{"formula": "gaseous Ru(CO)3(tBu-dad)⁺", "case": "doublet, cation of: tricarbonyl(1,4-di-tert-butyl-1,4-diazabutadiene)ruthenium", "xc": "ωB97X-D3(BJ)", "largest ∠C–Ru–N [°]": 168, "∠N–Ru–N [°]": 78}
{"formula": "gaseous Ru(CO)3(py)", "case": "name: tricarbonyl(pyridine)ruthenium", "xc": "ωB97X-D3(BJ)", "largest ∠C–Ru–N [°]": 172}
{"formula": "gaseous Ru(CO)3(NCMe)⁻", "case": "doublet, anion of: (acetonitrile)tricarbonylruthenium", "xc": "ωB97X-D3(BJ)", "largest ∠C–Ru–N [°]": 149}